According to HSE, v_{V}^{0} in hexagonal ScV2B6 (space group P6/mmm) (27-atom supercell) has an electronic DOS in a window of about ±0.4 eV centered on the Fermi energy of 0.175 states/eV per atom.
According to GGA-PBEsol, Bi substituting for Sn (next to 2 Ag and 5 Au) in Au7AgIn6Sn2 (space group Pmm2) (1 in 4) has an electronic DOS in a window of about ±0.4 eV centered on the Fermi energy of 0.324 states/eV per atom.